Computed values

Ti incorporated on the Nb sublattice (Ti(Nb)) in rhombohedral NbLiO3 [R3c] (Δμi = 0 for all elements, relative to the elemental phases) was studied in HSE06 (remark: a hybrid suits this metal reservoir poorly; not checked against measurements), where its defect formation energy at mid-gap equals 0.31 eV.
the aqueous cleavage of the Si-Si bond of SiH2-Si on an edge of a ten-atom cage cut from silicon and capped with H, as on a (100) face (a cluster model of silicon) by OH⁻ with N(CH3)4⁺ (3 further explicit waters, etchant at 1 mol/L, its parts already together, associative path) was studied in r2SCAN-D4/SMD//B3LYP-D4 (remark: this method missed its lab check; the change with temperature is unreliable), where its log10(k_Eyring/s⁻¹) per bond at 80 °C with 1 mol/L pre-associated etchant equals 4.6.
A Zn atom (bonded to 5 O; 3.92 Å from the defect) at an O vacancy holding one H (charge +1; as H on metal; the missing O was bonded to 1 Ga and 2 Zn; nearest metals Ga at 1.7 Å, Zn at 2.0 Å, Zn at 2.1 Å, Ga at 3.0 Å and Zn at 3.4 Å) in amorphous gallium zinc oxide with an atomic Ga:Zn ratio of 1:2 was studied in HSE06 on r2SCAN geometries (remark: such values missed their lab check; a learned potential made the glass), where its ⁶⁷Zn C_Q equals 26.5 MHz.
Within LAK on r2SCAN geometries, an O atom (bonded to 3 In and 1 Ga; 3.71 Å from the defect) at interstitial H (charge -1; as a hydroxyl; nearest metals Zn at 2.4 Å, Zn at 2.6 Å, Ga at 2.7 Å, In at 2.7 Å and In at 3.0 Å) in amorphous multicomponent oxide with In, Ga and Zn cations in a mole ratio of 3:2:1 (remark: such values missed their lab check; a learned potential made the glass; metals trap two of the electrons, and in HSE06 such forms are almost never as stable as charge +1; includes a lasting rearrangement of the glass) is found to have a ¹⁷O C_Q of 2.00 MHz.